H2O2-induced Ge–N bond breaking without O–O dissociation at an oxidized germanium nitride surface in water (cluster model: GeF3-NH2), plus 3 explicit H2O, etchant conc. 1 M, proceeding associatively / PBE0-D3(BJ)/SMD//B3LYP-D4 (remark: this method missed its lab check) / Gibbs free energy of the reactant complex relative to the separated reactants at 25 °C: 26.8 kJ/mol / Gibbs free energy of the first intermediate (adduct) relative to the separated reactants at 25 °C: 4.4 kJ/mol / G_rel of the 2nd TS (H transfer, 25 °C, reference: reactants at infinite separation): 4.3 kJ/mol / free energy of intermediate 2 (an adduct) with respect to the isolated reactants at 25 °C: -5.8 kJ/mol / ΔG(INT3, adduct) vs. separated reactants at 25 °C: -37.7 kJ/mol / G_rel (TS4, Ge-O formation, 25 °C, zero at separated reactants): -26.1 kJ/mol
fluorinated m-HfO2(-111) with 18.3 F/nm², reaction Hf* + 4 F* + 4 SiCl4(g) → Hf vacancy + HfCl4(g) + 4 SiFCl3(g) at a top Hf atom (originally bonded to 6 F; already out on the surface, 6.3 Å from its lattice site), on a reconstructed surface, cell area 1.31 nm² / HSE06-D3(BJ)//r²SCAN+rVV10 (remark: r2SCAN+rVV10 missed its lab check on which materials etch; the surface has many rebuilt forms, and lower ones may exist; the surface is metastable, as it has a lower form) / overall ΔE per removed atom: 1.22 eV
polar o-HfO2 with 6.25% of the cations replaced by Y and 1.56% of the O sites left vacant as compensation, +2% biaxially strained (001) film, disorder represented by a single Hf30Y2O63 SQS, concerted polarization flip via Pbcm as the oxygens pass between cations from one side of their plane to the other / GGA-PBEsol (remark: not checked against measurements) / energy barrier for polarization reversal: 168.0 meV per formula unit / energy difference between the reversed and initial states at fixed dopant positions: 3.6 meV per formula unit / spontaneous polarisation along c, taken as half the switched charge: 69.3 μC cm⁻²
SiHCl3 + SiHCl → SiHCl2SiHCl2 (insertion, gas phase) / transition-state theory with Eckart tunneling on PW6B95-D3(BJ)//ωB97X-D3(BJ) (remark: the same calculation in ωB97M-V missed its lab check on rates; may be far slower at low pressure) / common logarithm of the high-pressure limiting rate coefficient in cm³ molecule⁻¹ s⁻¹ at 100 °C: -14.3 / common logarithm of the high-pressure limiting rate coefficient in cm³ molecule⁻¹ s⁻¹ at 200 °C: -14.3 / common logarithm of the high-pressure limiting rate coefficient in cm³ molecule⁻¹ s⁻¹ at 300 °C: -14.3 / common logarithm of the high-pressure limiting rate coefficient in cm³ molecule⁻¹ s⁻¹ at 400 °C: -14.3
hydroxylated w-ZnO(0001) with a bridging OH coverage of 5.6 nm⁻², F atom (bonded to B) of intact adsorbed BF3, coverage 0.92 × 10¹⁴ cm⁻² / HSE06 ΔSCF on r²SCAN+rVV10 geometries (remark: its lab check passed, but had no case like this; the slab has an unscreened polarization field; the slab's own field lowers the top's lines by roughly 0.2 eV against the substrate's; a bond of the surface opens) / F 1s BE (vs. E_vac of the adsorbate-free surface, one-point calibration to experiment): 689.13 eV
adsorbed Mo monomer on C-modified Ir(111) (¼ ML C) / RPBE (remark: not checked against measurements; the search for paths was incomplete; a lower route may have been missed; the added element's arrangement is assumed) / lowest hopping diffusion barrier: 1.738 eV
reaction of H3PO4 with SiF-O in water that breaks its Si-O bond at a corner of the prism Si6O9, on the edge between the two triangles, with H at the other corners (cluster model of SiO2), 3 added explicit waters, c(etchant) = 1 mol/L, associative path instead of the lowest path located / ωB97M-V/C-PCM//B3LYP-D4 (remark: this method missed its lab check) / ΔG‡ at 25 °C (maximum rise in G from the reactants or any prior minimum): 84.2 kJ/mol
hydroxylated m-HfO2(-111) slab with 2.3 singly coordinated and 2.3 bridge-bonded OH groups per nm² of surface, C atom (in C3H7AlO; bonded to 3 H and C; one of 2 alike) of the adsorbed product of the step O-H* + O-AlMe(OiPr)* → (O)2Al(OiPr)* + CH4 (earlier: AlMe2(OiPr) monomer binds at O-H and loses Me as CH4), coverage 0.76 × 10¹⁴ cm⁻² / PBEsol ΔSCF on r²SCAN+rVV10 geometries (remark: its lab check passed, but had no case like this; the product may have lower forms) / C 1s BE (vs. E_vac of the adsorbate-free surface, one-point calibration to experiment): 289.75 eV
a single Pt adatom at a B step (with a triangular microfacet) of Pd(111) / r²SCAN+rVV10 (remark: this method missed its lab check on barriers; the adatom is metastable, as it's lower once it enters or rearranges the surface; the slab's magnetism may be an artefact) / energy barrier for adatom hops across the upper terrace: 0.170 eV / diffusion barrier for hopping along the lower step edge: 0.654 eV / descent saddle-point energy for the hop mechanism, relative to the upper-edge adsorption site: 0.733 eV / ES barrier for descent by hopping, E_saddle(step) − E_saddle(terrace): 0.582 eV / exchange barrier for interlayer transport down the step, measured from the upper-edge site: 0.154 eV / additional step-edge barrier for exchange descent, taken as descent saddle energy minus terrace saddle energy: 0.003 eV
amorphous In-Ga-Zn oxide (In:Ga:Zn = 2:1:1), O atom (bonded to 1 In and 2 Ga; 3.25 Å from the defect) at an O vacancy with one H 2.1 Å away (charge -1; as H on metal; the missing O was bonded to 2 In and 1 Ga; the metals nearest to the vacant site are Ga at 1.5 Å, In at 1.7 Å, In at 2.3 Å, Ga at 3.8 Å and In at 3.9 Å) / LAK on r²SCAN geometries (remark: such values missed their lab check; a learned potential made the glass; metals trap two of the electrons, and in HSE06 such forms are almost never as stable as charge +1) / ¹⁷O C_Q: 4.54 MHz
unsupported 6-cation-layer HfO2 (001) slab cleaved from the monoclinic P21/c phase, 2×1 cell, bare, 2 Sm_Hf + 1 V_O per 53 Å² cell, dopants in the second cation layer / r²SCAN+rVV10 (remark: not checked against measurements; includes a move of the O vacancy to the surface; the k-mesh can miss a band edge; 4f levels left out) / vacuum level on the side nearer the dopants minus the valence band edge energy: 6.29 eV / ionization energy I of the face farther from the dopants: 7.41 eV / electron affinity χ on the dopant side: 2.79 eV / electron affinity of the far surface: 3.91 eV / theoretical energy gap (counting any surface states): 3.50 eV
the reaction RuCp2(g) + 15/2 O3(g) → Ru(s) + 10 CO2(g) + 5/2 H2(g) + 5/2 H2O(g) / CCSD(T) with measured sublimation enthalpies / ΔH_rxn(298 K): -60.75 eV
Ga2O3 in the amorphous phase, Ga atom (bonded to 5 O; 3.57 Å from the defect) at interstitial H (charge +1; as a hydroxyl; nearest metals Ga at 2.4 Å, Ga at 2.4 Å, Ga at 2.6 Å, Ga at 2.7 Å and Ga at 3.4 Å) / LAK on r²SCAN geometries (remark: such values missed their lab check; a learned potential made the glass; the sign means little, as η is near 1) / C_Q (e²qQ/h) of ⁷¹Ga: 8.8 MHz
asymmetric 48.9° grain boundary (1 -4 0)/(-10 -2 7) (Σ51) in fluorite PtAl2 / GGA-PBEsol (remark: not checked against measurements) / interfacial energy of the grain boundary: 0.87 J m-2
gas-phase ligand exchange between MoO2(CH3)Cl and Al(CH3)3 to form MoO2(CH3)2 and Al(CH3)2Cl / ωB97M-V//ωB97X-D3(BJ) / Eckart-barrier tunneling enhancement factor at the highest saddle point at 100 °C: 1 / Eckart-barrier tunneling enhancement factor at the highest saddle point at 200 °C: 1 / Eckart-barrier tunneling enhancement factor at the highest saddle point at 300 °C: 1 / Eckart-barrier tunneling enhancement factor at the highest saddle point at 400 °C: 1
a-InGaZnO (In:Ga:Zn = 2:1:3), O atom (of a hydroxyl; neighbours In at 2.16 Å (which has 6 O), In at 2.22 Å (5 O), Zn at 2.28 Å (5 O); H at 0.964 Å; 0.96 Å from the defect) at interstitial H (charge +1; as a hydroxyl; nearest metals In at 2.7 Å, In at 2.8 Å, Zn at 2.8 Å, Zn at 2.8 Å and Ga at 3.1 Å), 1 eV broadening, energies calibrated against the measured ZnO peak / LAK with a full core hole on r²SCAN geometries (remark: such values missed their lab check; a learned potential made the glass; includes a lasting rearrangement of the glass) / leading-edge position of the O K-edge XAS at σ_abs = 0.25 Mb: 533.20 eV / O K-edge absorption centroid position in the 528–548 eV window: 539.19 eV / energy of the 1st of 2 peaks in the oxygen K-edge X-ray absorption spectrum: 534.8 eV / O K-edge XAS peak position (peak 2 of 2): 539.9 eV
theta-aluminum(III) oxide [No. 12], N dopant on an O site, O site surrounded by 4 Al atoms averaging 1.93 Å away, m_tot(q = 0) = 1 μB, m_tot(q = -1) = 0 μB, q = 0 not in its ground-state configuration / HSE (remark: such values missed their lab check) / reorganisation energy λ for q = 0, starting at the q = -1 equilibrium geometry: 1.47 eV / Huang–Rhys factor S for relaxation in charge state 0 from the geometry of charge state -1: 24 / effective vibrational energy ħΩ of the charge 0 state along the 0/-1 configuration coordinate: 53 meV / reorganisation energy λ for q = -1, starting at the q = 0 equilibrium geometry: 1.71 eV / Huang–Rhys factor S for relaxation in charge state -1 from the geometry of charge state 0: 24 / effective vibrational energy ħΩ of the charge -1 state along the 0/-1 configuration coordinate: 65 meV
F⁻ attack on the Si-N bond of SiF2-NH in the SiF2NH(SiH2NH)3 ring, a silicon nitride cluster model, in water, plus 3 explicit H2O, etchant conc. 1 M, proceeding associatively / LC-ωPBE-D3(BJ)/SMD//B3LYP-D4 (remark: this method missed its lab check) / Gibbs free energy of the reactant complex relative to the separated reactants at 25 °C: 26.3 kJ/mol / ΔG_TS1 referenced to the separate reactants (Si–O bond making and H transfer, T = 25 °C): 58.9 kJ/mol / Gibbs free energy of the first intermediate (adduct) relative to the separated reactants at 25 °C: 29.4 kJ/mol / G_rel of the 2nd TS (H transfer, 25 °C, reference: reactants at infinite separation): 45.4 kJ/mol / free energy of intermediate 2 (an adduct) with respect to the isolated reactants at 25 °C: 15.1 kJ/mol / ΔG(INT3, adduct) vs. separated reactants at 25 °C: 14.9 kJ/mol
PtCl2(CO)2 adsorbed on Si-terminated PtSi(011) (axes b < a < c) precovered with 3.8 N(CH3)2 per nm², 1.58 nm² of surface per periodic cell / rev-vdW-DF2 (remark: an adsorbed state may be short-lived; it may split as it lands) / net Bader charge of the adsorbate: -1.40 e / ΔWF on adsorption: 0.98 eV / largest harmonic frequency of the adsorbed species: 2046 1/cm
gaseous SiH(OEt), name: ethoxohydridosilicon / binary-encounter-Bethe (BEB) theory on G0W0 levels//ωB97X-D3(BJ) (remark: not checked against measurements) / energy of the electron-impact ionisation cross-section maximum: 70 eV
the aqueous cleavage of the Ti-O bond of Ti(OH)3-OTi(OH)3 (a cluster model of TiO2) by H3PO4, 1 further explicit water, etchant at 1 mol/L, a path on which the metal first binds the new group / ωB97M-V/SMD//B3LYP-D4 (remark: this method missed its lab check; includes the metal's uptake of water; the metal may hold too few waters; forms with a further bridge, which can be much lower, were left out) / Gibbs free energy of the reactant complex relative to the separated reactants at 25 °C: -6.8 kJ/mol / free energy of the Ti–O bond-forming transition state TS1 relative to the isolated reactants at 25 °C: -3.9 kJ/mol / relative free energy ΔG of IM1 at 25 °C (bond still intact, new ligand other than water at the metal centre, separated reactants taken as zero): -44.5 kJ/mol / G_rel of the 2nd TS (H transfer, 25 °C, reference: reactants at infinite separation): 3.8 kJ/mol / relative Gibbs energy ΔG of INT2 (bond uncleaved, incoming non-water group bound to the metal, 25 °C, separated reactants as zero): -19.8 kJ/mol / ΔG(TS3, Ti–O formation) vs. separated reactants at 25 °C: 0.6 kJ/mol
Ti(N(CH3)2)2(NH3)Cl2(a) → Ti(N(CH3)2)2(NH2)Cl2(a) + H(a) on N,Ti-terminated TiN(100) / harmonic transition-state theory on rev-vdW-DF2 (remark: this method missed its lab check on barriers) / log10 kf(200 °C) in s⁻¹: -0.7 / log10 kf(300 °C) in s⁻¹: 1.5 / log10 kf(400 °C) in s⁻¹: 3.1 / log₁₀(k_−1/s⁻¹), reverse step, per site with θ = 1 for each reacting adsorbate, T = 300 °C: 4.8
monolayer boron phosphide on a polar monolayer of α-In2Se3-type Ga2Se3, 2×2 on √3×√3 cells, rotated by 30°, the polar layer strained to fit, as the polar layer's dipole switches from away from boron phosphide to toward it / HSE06 on r²SCAN+rVV10 geometries (remark: not checked against measurements) / change in the valence band offset (boron phosphide's edge minus the polar layer's): -1.273 eV / change in the conduction band offset (boron phosphide's edge minus the polar layer's): -1.847 eV / change in the mean electrostatic potential at boron phosphide's atoms relative to the polar layer's: 1.280 V
titanium disilicide (TiSi2) [No. 70], freestanding (111) thin film (t = 0.87 nm), a < b < c setting, 14 atomic layers, Si-terminated on both faces with the cut 0.28 Å above the next Si layer, ordered H adlayer of 4.4 atoms/nm² on the top face / r²SCAN (remark: this method missed its lab check on elements' work functions) / work function Φ averaged over both faces: 4.82 eV